DFT results

Calculations on ML ZrOI2 (structure type: NbOI2) (paraelectric phase, on the ferroelectric lattice) with GGA-PBEsol (remark: not checked against measurements; it has no polar well) yield a relative energy (polar phase set to zero) of 0.0 meV per 8-atom cell.

With r²SCAN+rVV10, we obtain for ML TiOI2 (structure type: NbOI2) (in a form with the cell's two metals shifted opposite ways, on its own relaxed lattice) (remark: not checked against measurements) a relative energy (polar phase set to zero) of 4.13 meV per 8-atom cell.